DFT results

Calculations on Zn substituting for Al (site 2 of 6) in Al6BAs7 (R3m) (1 in 24) with r2SCAN+rVV10 (remark: doubtful: the moment doesn't fit the electron count, so bands are partly filled on this k-mesh) yield a total spin magnetic moment of the cell of 0.531 μB and a maximum atom-resolved spin moment of 0.063 μB.
With SCAN+rVV10, we obtain for Zn substituting for Al in HfTiAl4 (F-43m) (1 in 32) (remark: doubtful: it includes the strain energy of another functional's geometry) a substitution energy E<sub>sub</sub> of -0.33 eV.
Calculations on the (100) surface of InPS2Se2 (C2) (8.8 Å film) with r²SCAN yield a conduction band minimum below the vacuum level of 4.25 eV.
Calculations on GaMgCa<sub>6</sub> (C2/m) with PBEsol yield an a of 7.561 Å, a lattice parameter b of 7.565 Å and a c-axis length of 10.06 Å.